crystal	functional	E_form [eV/atom]
jadarite (NaLiHSiB3O8)	DFT-PBEsol	-2.41